Calculated properties

PBE gives GaAlN2 in P3m1 a computed smallest direct gap of 2.389 eV.

PBEsol+U gives V$_2$SrP$_4$O$_{14}$ in No. 2 (+1.5% axial strain in the [010] direction) a largest spin moment on one atom of 1.510 μB.